Simulation summary

[PBEsol+SOC] BeLi2SiTe4 (I-4), Co_Li defect (site 1 of 2), substituted fraction x = 1/8: total spin moment per cell = 1.997 Bohr magnetons, max. atomic spin moment ms = 1.707 Bohr magnetons, largest magnitude of the atomic orbital moment μL = 0.370 Bohr magnetons
[DFT (PBEsol)] chalcopyrite silver gallium diselenide, Nb_Ga defect, substituted fraction x = 1/8: total spin moment per cell = 1.926 Bohr magnetons, max. atomic spin moment ms = 1.088 Bohr magnetons